Simulation summary

With HSE06, we obtain for GaO<sub>2</sub>PSe<sub>2</sub> [P1, triclinic] a calculated energy band gap of 3.4 eV. With PET-OMat-S (machine-learned potential), we obtain for Hf3Pb [Pm-3m] an average volume per atom of 22 Å³/atom. Calculations on K<sub>3</sub>SbTe<sub>3</sub> [R3m, rhombohedral] with HLE17 yield a calculated energy band gap of 1.3 eV. With rVV10, we obtain for Te<sub>4</sub>TiZr [P2/m, monoclinic] (-2% [001] uniaxial strain) (remark: doubtful) an average DOS within approximately ±0.2 eV of the Fermi level of 0.382 states/eV per atom. With PBEsol, we obtain for wurtzite InP [P6<sub>3</sub>mc, hexagonal] a Hill shear modulus of 31.94 GPa, an aggregate Young's modulus Y (VRH) of 82.61 GPa, an energy relative to zinc blende of 4.93 meV per atom, a ν<sub>VRH</sub> of 0.293 and a Vickers hardness predicted by an empirical model of 4.823 GPa. Measurements on InP (F-43m) find a Poisson's ratio of 0.36 and a microindentation hardness of 4.1 GPa. Measurements on InP (zincblende, F-43m) find a shear modulus of 36.5 GPa (isotropic polycrystal average) and a Young's modulus of 92 GPa (single crystal, 300 K, any direction within (111) plane, derived from measured elastic constants, ultrasound velocity). Calculations on CN<sub>3</sub>Ti<sub>3</sub>V [R3m, rhombohedral] with PET-MAD-S 1.6 (machine-learned potential) yield a Hill shear modulus of 154.1 GPa, an aggregate Young's modulus Y (VRH) of 385.5 GPa, a C<sub>11</sub> of 450.1 GPa, a C<sub>12</sub> of 147.0 GPa, a C<sub>13</sub> of 175.3 GPa and a C<sub>33</sub> of 424.7 GPa. With rSCAN, we obtain for I<sub>4</sub>ORbTa [C2, monoclinic] (remark: doubtful: it includes the strain energy of another functional's geometry) an E<sub>form</sub> of -1.5 eV/atom. With PBEsol, we obtain for Au4SnSiBi4 [Pm] (+0.75% biaxial strain in the (001) plane) a frequency of the lowest Γ-point optical mode (negative values denote imaginary frequencies) of 11.94 cm-1. With PBEsol, we obtain for KPSr [F-43m, cubic] (remark: without LO-TO splitting) a highest-frequency Γ mode without LO–TO splitting of 192 cm-1. Calculations on As<sub>2</sub>GeScSiZr [Pmm2, orthorhombic] with PET-MAD-S 1.6 (machine-learned potential) yield a maximum zone-centre vibrational frequency of the computational cell of 264.9 cm-1 and an E<sub>mix</sub> (ref. ScZrGe<sub>2</sub>As<sub>2</sub> and ScZrSi<sub>2</sub>As<sub>2</sub>, both P4mm) of 3.689 meV per atom. Calculations on TiNbFe [Imma] with PET-OMat-S (machine-learned potential) yield an average volume per atom of 16 Å³/atom. With rev-vdW-DF2, we obtain for AgBrCl [P2<sub>1</sub>/m, monoclinic] (+1% [010] uniaxial strain) a calculated energy band gap of 0.0 eV.